First-principles data

formula	space group	case	functional	atomic volume [A^3/atom]
zinc-blende BeS	F-43m	+2% biaxial strain in the (001) plane	DFT (r2SCAN)	15